Calculated properties

Formula; Space group; System; Functional; Remark; Result
RuCo₆Ag₃; No. 156; -; HSE; doubtful; formation energy 0.07 eV per atom
Y2Si2O7; Fd-3m; -; SCAN; -; mean electron effective mass 1.30 electron masses
AuAg2In2; I4mm; -; HSE; -; formation energy -0.07 eV per atom
HfPtSSe₃; No. 6; -; QSGW; -; calculated band gap 1.15 eV
Cs₃AuGe₄; No. 59; -; MACE-MPA-0 (machine-learned potential); -; formation energy -0.29 eV per atom
KOsOBr₄; No. 12; -2.4% uniaxial strain parallel to [001]; rev-vdW-DF2; -; calculated band gap 0.00 eV
Cd₅Hg₂S₆Se; No. 160; -; GGA-PBEsol; -; formation energy -0.49 eV per atom
Ti2SiMoC4; P3m1; -; OFR2; -; density of states within about 0.4 eV of the Fermi level 0.392 states/eV per atom
Ba₃La₆CoIr₂; No. 162; -; mBEEF; doubtful: it includes the strain energy of another functional's geometry; formation energy -0.35 eV per atom
ScAg2Zn; Fm-3m; -; PET-MAD-S 1.6 (machine-learned potential); -; bulk modulus 91 GPa
RbFeGaF₆; No. 149; shear strain of +1.2% between the [0001] and [1-100] directions; PBE0; -; largest spin moment on one atom 3.635 μB
Y₃AsO₆; No. 148; -; r²SCAN; -; formation energy -3.14 eV per atom